[HSE06] orthorhombic BiSbO4 (space group Pnna): calculated smallest direct band-gap energy Eg,dir = 4.28 eV, calculated band gap with SOC = 3.99 eV, density = 8.14 g/cm^3, E_hull (compound itself excluded from the hull) = -68 meV/atom
[HSE06] tetragonal CsKLi4Se2S (space group P4/nmm): calculated smallest direct band-gap energy Eg,dir = 3.45 eV, calculated band gap with SOC = 3.33 eV, density = 3.13 g/cm^3, E_hull (compound itself excluded from the hull) = 35 meV/atom
[HSE06] trigonal NaY2PS2 (space group P-3m1): calculated smallest direct band-gap energy Eg,dir = 2.40 eV, calculated band gap with SOC = 1.41 eV
[HSE06] tetragonal NaMg2AlTe4 (space group I-42m): calculated smallest direct band-gap energy Eg,dir = 3.11 eV, calculated band gap with SOC = 2.88 eV
[HSE06] tetragonal AgAlHfSe4 (space group P4_122): calculated smallest direct band-gap energy Eg,dir = 1.32 eV, calculated band gap with SOC = 1.19 eV, density = 6.25 g/cm^3, E_hull (compound itself excluded from the hull) = 80 meV/atom
[HSE06] triclinic AlF3 (space group P-1): calculated smallest direct band-gap energy Eg,dir = 8.91 eV [lab value: AlF3 (R-3c): band gap = 11.0 eV (approximate value)]
[HSE06] trigonal Ba5Al4Ge2O7 (space group P-31c): calculated smallest direct band-gap energy Eg,dir = 0.98 eV, calculated band gap with SOC = 0.79 eV
[HSE06] BaMg2CdAl2Ge2O10F2 (space group C2): calculated smallest direct band-gap energy Eg,dir = 5.19 eV, density = 4.35 g/cm^3, E_hull (compound itself excluded from the hull) = 1 meV/atom